Calculated properties

At the evGW0@r²SCAN level, HgBe3S2Se2 (Pmm2) (+0.8% biaxial strain in the (001) plane) shows a calculated smallest direct gap of 2.851 eV. At the HSE06 level, CdZn5O6 (C222) (on the lattice of MgZn5O6) shows a calculated smallest direct gap of 2.107 eV. At the DSH level, Mg2HfZrN4 (P2/m) (+2.4% biaxial strain in the (010) plane) shows a calculated smallest direct gap of 2.207 eV. At the TM level, LiZrIrSn (F-43m) shows a calculated smallest direct gap of 2.037 eV. At the DD-RSH-CAM level, RbGaPH (P3m1) shows a calculated smallest direct gap of 2.828 eV. At the HSE06 level, Sr4ZrPb3O12 (P-1) (-0.8% biaxial strain in the (010) plane) shows a calculated smallest direct gap of 2.358 eV. Experimentally, unstrained Cs2SnCl2I2 (I4/mmm) has an optical gap of 2.62 eV (powder, diffuse reflectance). According to PBEsol, Cs2SnCl2I2 (I4/mmm) (+1.6% biaxial strain in the (100) plane) has a calculated smallest direct gap of 1.339 eV. According to GW (G0W0 from PBEsol), YAl2GaN4 (Pm) has a calculated smallest direct gap of 3.871 eV.